When an O vacancy near the interface of HfO2/SiO2 on Si(001) (0.1 Å into the amorphous SiO2 from interface 3, the second interface of SiO2 with HfO2, total charge +1, reaction: H in the O vacancy → the vacancy + H on a nearby anion) is calculated with r2SCAN + transition-state theory with a kT/h prefactor (remark: one path at one site in one model; not checked against measurements), the log10 of the zero-point-energy-corrected forward reaction frequency in Hz (s⁻¹) at 125 °C is -13.1 and the log10 of the zero-point-energy-corrected forward reaction frequency in Hz (s⁻¹) at 400 °C is -2.2.
We ran r2SCAN+rVV10 + transition-state theory with a kT/h prefactor on a regular Si-O bond near the interface of SiO2 on Si0.75Ge0.25(001) strained to Si (0.8 Å into the amorphous SiO2 from interface 1, total charge 0, reaction: Si-O + H2 → Si-H + H-O) (remark: one path at one site in one model; not checked against measurements) and found that its log10 of the zero-point-energy-corrected forward reaction frequency in Hz (s⁻¹) at 125 °C is -27.6, its log10 of the zero-point-energy-corrected forward reaction frequency in Hz (s⁻¹) at 400 °C is -10.8, its log10(k_reverse [s⁻¹]) at 125 °C, incl. ZPE is 5.6 and its log10(k_reverse [s⁻¹]) at 400 °C, incl. ZPE is 8.8.
When V_O near the a-HfO2/a-InGaZn4O7 interface (0.9 Å into the amorphous InGaZn4O7 from interface 2, total charge 0, reaction: the O vacancy + H2 → 2 H on its cations) is calculated with r2SCAN+rVV10 + transition-state theory with a kT/h prefactor (remark: one path at one site in one model; more than one step, with one saddle converged; not checked against measurements), the log10 of the zero-point-energy-corrected forward reaction frequency in Hz (s⁻¹) at 125 °C is 9.6, the log10 of the zero-point-energy-corrected forward reaction frequency in Hz (s⁻¹) at 400 °C is 11.2, the log10(k_reverse [s⁻¹]) at 125 °C, incl. ZPE is 4.6 and the log10(k_reverse [s⁻¹]) at 400 °C, incl. ZPE is 8.2.
We ran r2SCAN+rVV10 + transition-state theory with a kT/h prefactor on an O-Hf2 dangling bond near the amorphous-HfO2/monolayer-WSe2 heterointerface (1.2 Å into the amorphous HfO2 from interface 2, total charge 0, reaction: O-H → bare O + H on a nearby anion) (remark: one path at one site in one model; not checked against measurements) and found that its log10 of the zero-point-energy-corrected forward reaction frequency in Hz (s⁻¹) at 125 °C is 9.5 and its log10 of the zero-point-energy-corrected forward reaction frequency in Hz (s⁻¹) at 400 °C is 11.1.
We ran HSE06 + transition-state theory with a kT/h prefactor on ordinary oxygen site in the vicinity of the interface of amorphous Al2O3 on amorphous InGaZn4O7 (3.8 Å into the amorphous InGaZn4O7 from interface 2, total charge +1, reaction: among the atoms of O-H, a step that breaks Zn-O, Zn-O and O-H and forms Zn-O and O-H) (remark: one path at one site in one model; a more direct path may be much lower; not checked against measurements) and found that its log10 of the zero-point-energy-corrected forward reaction frequency in Hz (s⁻¹) at 125 °C is -0.1, its log10 of the zero-point-energy-corrected forward reaction frequency in Hz (s⁻¹) at 400 °C is 5.5, its log10(k_reverse [s⁻¹]) at 125 °C, incl. ZPE is 5.2 and its log10(k_reverse [s⁻¹]) at 400 °C, incl. ZPE is 8.6.
We ran r2SCAN+rVV10 + transition-state theory with a kT/h prefactor on a normal Si–Si bond in the vicinity of the Si0.5Ge0.5(001)/SiO2 interface (Si0.5Ge0.5 at the in-plane lattice constant of Si) (1.6 Å into the Si0.5Ge0.5 from interface 1, total charge 0, reaction: Si-Si + HF → Si-F + H-Si) (remark: one path at one site in one model; not checked against measurements) and found that its log10 of the zero-point-energy-corrected forward reaction frequency in Hz (s⁻¹) at 125 °C is -9.1 and its log10 of the zero-point-energy-corrected forward reaction frequency in Hz (s⁻¹) at 400 °C is 0.1.
We ran HSE06 + transition-state theory with a kT/h prefactor on an O vacancy near the interface of SiO2 on the (0001) and (000-1) faces of 4H-SiC (0.9 Å into the amorphous SiO2 from interface 1, the Si face, (0001), of 4H-SiC against SiO2, total charge 0, reaction: Si-Si + H2O → Si-OH + H-Si) (remark: one path at one site in one model; the bonds that change differ from those named; an end point may not be fully relaxed; more than one step, with one saddle converged; not checked against measurements) and found that its log10 of the zero-point-energy-corrected forward reaction frequency in Hz (s⁻¹) at 125 °C is -11.3, its log10 of the zero-point-energy-corrected forward reaction frequency in Hz (s⁻¹) at 400 °C is -1.2, its log10(k_reverse [s⁻¹]) at 125 °C, incl. ZPE is -15.5 and its log10(k_reverse [s⁻¹]) at 400 °C, incl. ZPE is -3.7.
When an unsaturated bond on a Si atom bonded to three other Si atoms, close to the interface of Al2O3 on Si(001) (0.9 Å into the Si from interface 1, the upper (001) face of Si against Al2O3, total charge 0, reaction: Si• + NH3 → Si-NH2 + H) is calculated with LC-ωPBE + transition-state theory with a kT/h prefactor (remark: one path at one site in one model; the bonds that change differ from those named; the released atom ends up bonded, not free; not checked against measurements), the log10 of the zero-point-energy-corrected forward reaction frequency in Hz (s⁻¹) at 125 °C is -7.5 and the log10 of the zero-point-energy-corrected forward reaction frequency in Hz (s⁻¹) at 400 °C is 1.1.